Relaxed structures from a DFT study of As on N's site next to Ge on Ga's site in GaN (P63mc)

They can include metastable forms, forms that only their symmetry keeps from distorting, and reference structures, such as a clean host or a free molecule. Many lattices were held, and may come from another functional. Learned potentials proposed many of the starting structures, and made any amorphous part.

A supercell with the defect (1 As, 77 Ga, 1 Ge and 77 N atoms, charge +1), relaxed in r2SCAN:
156
Lattice="11.1438 -2.7574 5.1846 -1.592 -8.2721 10.3692 6.3679 -5.5148 -10.3692" pbc="T T T"
N 7.956 -6.436 -8.414
Ga 6.355 -7.356 -7.796
N 6.352 -7.357 -5.852
N 4.753 -4.607 -5.851
N 9.572 -7.364 -5.844
N 12.731 -7.343 -5.796
Ga 7.96 -6.473 -5.262
Ga 6.374 -9.18 -5.186
Ga 9.553 -9.191 -5.177
Ga 4.776 -6.434 -5.188
Ga 11.136 -6.429 -5.176
N 7.96 -6.49 -3.326
N 6.318 -3.651 -3.326
N 6.369 -9.194 -3.236
N 9.556 -9.199 -3.228
N 12.737 -9.19 -3.236
N 15.908 -9.198 -3.249
N 4.782 -6.429 -3.231
N 11.132 -6.424 -3.213
N 3.175 -3.674 -3.236
Ga 7.961 -4.596 -2.965
Ga 4.778 -10.1 -2.591
Ga 7.961 -10.109 -2.592
Ga 11.151 -10.116 -2.597
Ga 14.323 -10.112 -2.592
Ga 6.372 -7.356 -2.603
Ga 9.541 -7.361 -2.596
Ga 12.73 -7.353 -2.594
Ga 15.904 -7.364 -2.612
Ga 4.771 -4.589 -2.602
As 7.927 -4.619 -0.686
N 6.361 -12.868 -0.633
N 4.751 -10.139 -0.643
N 7.957 -10.115 -0.638
N 11.177 -10.143 -0.646
N 14.329 -10.109 -0.64
N 3.184 -7.351 -0.639
N 6.329 -7.425 -0.643
N 9.593 -7.438 -0.639
N 12.726 -7.341 -0.639
N 4.691 -4.589 -0.642
N 11.193 -4.548 -0.611
N 3.17 -1.833 -0.635
Ga 4.764 -11.962 0.007
Ga 11.162 -11.968 -0.004
Ga 7.949 -11.943 0.003
Ga 14.331 -11.944 0.002
Ga 9.588 -9.262 0
Ga 6.336 -9.247 -0.002
Ga 12.742 -9.19 -0.001
Ga 11.134 -6.45 0.013
Ga 4.774 -6.433 0.007
Ga 14.325 -6.435 -0.003
Ga 3.114 -3.676 0.001
Ga 1.583 -0.914 0.007
Ga 7.964 -6.741 0.117
Ga 6.108 -3.524 0.117
N 9.548 -14.7 1.948
N 11.153 -11.955 1.946
N 3.182 -9.187 1.946
N 6.362 -9.199 1.946
N 4.767 -11.954 1.956
N 7.958 -11.947 1.956
N 14.33 -11.946 1.953
N 9.565 -9.204 1.951
N 12.738 -9.193 1.951
N 7.959 -6.493 2.03
N 1.594 -6.43 1.952
N 4.779 -6.433 1.961
N 11.135 -6.431 1.957
N 3.171 -3.681 1.952
N 6.32 -3.648 2.031
N 9.605 -3.647 1.959
Ga 6.365 -12.868 2.583
Ga 9.558 -12.864 2.578
Ga 12.74 -12.863 2.594
Ga 4.769 -10.109 2.578
Ga 7.961 -10.102 2.578
Ga 11.153 -10.121 2.595
Ga 14.332 -10.106 2.593
Ga 3.181 -7.353 2.591
Ga 6.34 -7.378 2.632
Ga 9.571 -7.381 2.632
Ga 12.735 -7.359 2.589
Ga 1.583 -4.595 2.598
Ga 4.742 -4.607 2.631
Ga 7.939 -4.609 2.556
Ga 11.188 -4.61 2.622
Ga 3.187 -1.842 2.58
Ga 6.356 -1.808 2.635
N 6.368 -12.866 4.544
N 9.571 -12.875 4.525
N 12.737 -12.869 4.544
N 1.618 -10.113 4.541
N 4.782 -10.092 4.523
N 7.965 -10.089 4.525
N 11.144 -10.116 4.548
N 3.188 -7.35 4.545
N 12.698 -7.36 4.537
N 1.594 -4.587 4.547
N 7.958 -4.598 4.512
N 14.317 -15.631 4.554
N 6.358 -7.363 4.573
N 9.549 -7.361 4.569
N 4.771 -4.605 4.571
N 11.139 -4.598 4.554
Ga 4.737 -11.931 5.107
Ga 7.993 -11.928 5.102
Ga 12.73 -14.699 5.194
Ga 11.15 -11.952 5.185
Ga 14.323 -11.946 5.18
Ga 3.2 -9.184 5.185
Ga 6.372 -9.202 5.193
Ga 9.557 -9.196 5.194
Ga 12.734 -9.194 5.184
Ga 1.612 -6.42 5.188
Ga 4.773 -6.441 5.203
Ga 7.952 -6.435 5.179
Ga 11.129 -6.44 5.195
Ga 6.368 -3.678 5.179
Ga 9.538 -3.685 5.176
N 8.009 -11.922 7.043
N 12.727 -14.702 7.139
N 11.149 -11.948 7.144
N 3.186 -9.186 7.136
N 9.556 -9.191 7.149
N 1.595 -6.431 7.138
N 4.781 -6.444 7.149
N 7.956 -6.434 7.134
N 11.14 -6.437 7.138
N 6.376 -9.21 7.155
Ga 9.552 -12.855 7.754
Ga 12.744 -12.867 7.774
Ga 1.605 -10.112 7.781
Ga 4.769 -10.117 7.772
Ga 7.973 -10.121 7.757
Ga 11.153 -10.107 7.776
Ga 6.373 -7.362 7.778
Ga 0.011 -7.345 7.788
Ga 3.184 -7.348 7.779
Ga 9.548 -7.346 7.772
N 11.166 -10.098 9.733
N 4.728 -10.037 9.73
N 6.389 -7.377 9.732
N 3.173 -7.321 9.728
N 9.559 -7.333 9.725
N 8.028 -10.1 9.76
Ga 11.226 -11.923 10.385
Ga 6.356 -9.198 10.385
Ga 3.142 -9.136 10.37
Ga 9.614 -9.136 10.384
Ge 8.156 -11.841 10.451
N 11.159 -11.942 12.33
N 6.369 -9.199 12.331
N 9.564 -9.184 12.327
Ga 7.971 -10.066 12.992
